Calculated properties

an interstitial N2 molecule in amorphous InGaZnO4 of low density (5.24 g/cm³), at a site beside a void where it rests at charge 0 as an N2 molecule, with N bonded to no metal, and N bonded to no metal, Fermi level at the conduction band minimum, against N2 gas; r2SCAN meta-GGA (remark: a learned potential made the glass; not checked against measurements; without dispersion; one site in one model); E^f (q = 0) 0.15 eV
Al(EtCp)I adsorbed on Al/Ni-terminated NiAl(110); RPBE//rev-vdW-DF2 (remark: the same calculation in rev-vdW-DF2 missed its lab check; some starts fell apart, so it may be short-lived); formation energy w.r.t. Al(s) + CH$_{4}$(g) + HI(g) + H$_{2}$(g) 6.64 eV
AlH(N(CH$_{3}$)$_{3}$) on Ni(111); rev-vdW-DF2 (remark: this method missed its lab check; some starts fell apart, so it may be short-lived); formation energy w.r.t. Al(s) + CH$_{4}$(g) + NH$_{3}$(g) + H$_{2}$(g) 0.29 eV
NbN (P-6m2, No. 187), $\mathrm{V_{Nb}}^{0}$, chemical potentials bounded by the elemental phases or spontaneous vacancy formation, competing compounds not considered; PBEsol on r2SCAN geometries (remark: not checked against measurements); formation energy in the Nb-rich limit 3.69 eV; formation energy in the N-rich limit 1.03 eV
HCO adsorbed on Mo(110) precovered with 5.3 Cl per nm², 1.12 nm² cell; optB88-vdW//rev-vdW-DF2 (remark: the same calculation in rev-vdW-DF2 missed its lab check on clean surfaces; the layer rearranges into a higher form than its reference, and a lower one may exist); E$_{f}$ [CH$_{4}$(g)/H$_{2}$O(g)/H$_{2}$(g) reference] 0.62 eV; adsorption energy relative to that on the clean surface (positive = destabilized) 0.47 eV
AlH2(N(CH3)3) adsorbed on Al-terminated θ-CuAl2(001); rev-vdW-DF2 (remark: this method missed its lab check); formation energy w.r.t. Al(s) + CH$_{4}$(g) + NH$_{3}$(g) + H$_{2}$(g) 1.27 eV
interstitial Cl in amorphous In-Ga-Zn oxide (In:Ga:Zn = 1:3:2), at a site where it rests at charge -1 as a chloride ion, with Cl bonded to Ga at 2.42 Å, In at 2.70 Å, Zn at 2.78 Å, Fermi level at the conduction band minimum, against ½Cl2; HSE06 (relaxed in HSE06) (remark: a learned potential made the glass; not checked against measurements; one site in one model); E^f (q = -1) -1.03 eV
oxygen interstitial defect in a-In-Ga-O, In/Ga = 1/5, at a site where it rests at charge 0 as a peroxide ion, with O bonded to Ga at 1.94 Å, Ga at 1.95 Å, and O bonded to Ga at 1.94 Å, Fermi level at the conduction band minimum, against ½O2; HSE06 hybrid DFT (remark: a learned potential made the glass; not checked against measurements, and a related check on crystals missed; a single hole may be bound too weakly; one site in one model); E^f (q = -1) 0.41 eV
CHCHC(ads) on Rh(111); rev-vdW-DF2 (remark: this method missed its lab check); E$_{f}$ (vs. CH$_{4}$(g), H$_{2}$(g)) 3.11 eV
MeCp adsorbed on Ir(111); RPBE//rev-vdW-DF2 (remark: the same calculation in rev-vdW-DF2 missed its lab check); E$_{f}$ (vs. CH$_{4}$(g), H$_{2}$(g)) 6.44 eV
Cl on O's site in amorphous In-Zn oxide (In:Zn = 2:1), at an O site originally bonded to In at 2.07 Å, In at 2.15 Å, In at 2.23 Å, In at 2.52 Å, Fermi level at the conduction band minimum, against ½Cl2 and ½O2; HSE06 (relaxed in HSE06) (remark: a learned potential made the glass; not checked against measurements; one site in one model; includes a lasting rearrangement of the glass); E^f (q = +1) 0.97 eV
N on O's site in amorphous In-Ga-Zn oxide (In:Ga:Zn = 2:1:1), at an O site originally bonded to Ga at 1.84 Å, Zn at 1.86 Å, In at 2.14 Å, Fermi level at the conduction band minimum, against ½N2 and ½O2; HSE06 hybrid DFT (remark: a learned potential made the glass; not checked against measurements, and a related check on crystals missed; one site in one model); E^f (q = -1) 3.68 eV
N vacancy near the interface of Si$_{3}$N$_{4}$ on polar GaN surfaces, interface 1, GaN (0001) (Ga face)/amorphous Si$_{3}$N$_{4}$, d = 3.4 Å into the Si$_{3}$N$_{4}$, site bonded to 3 Si atoms, Fermi level at the VBM of GaN, against N$_{2}$ molecules; HSE06 hybrid DFT (remark: one site in one model; not checked against measurements); defect formation energy E$_{f}$ for q = +1 2.74 eV; defect formation energy E$_{f}$ for q = 0 5.48 eV; defect formation energy E$_{f}$ for q = -1 8.61 eV
CH3CH2CH2 adsorbed on Ni/Si-terminated NiSi(111); RPBE//rev-vdW-DF2 (remark: the same calculation in rev-vdW-DF2 missed its lab check); E$_{f}$ (vs. CH$_{4}$(g), H$_{2}$(g)) 1.57 eV
H_i near the pseudomorphic Si$_{0.75}$Ge$_{0.25}$/Si(001) interface, 4.1 Å into the Si from interface 1, bonded to 2 Si at charge +1, bonded to 1 Si at charge -1, Fermi level at the VBM of Si0.75Ge0.25, against H2 molecules; r2SCAN meta-GGA (remark: one site in one model; not checked against measurements); defect formation energy E$_{f}$ for q = 0 1.67 eV; defect formation energy E$_{f}$ for q = -1 1.93 eV
interstitial F in amorphous In-Zn oxide (In:Zn = 1:1), at a site where it rests at charge -1 as a fluoride ion, with F bonded to Zn at 2.10 Å, Zn at 2.11 Å, In at 2.29 Å, Fermi level at the conduction band minimum, against ½F2; HISS (remark: a learned potential made the glass; not checked against measurements; one site in one model); E^f (q = -1) -2.91 eV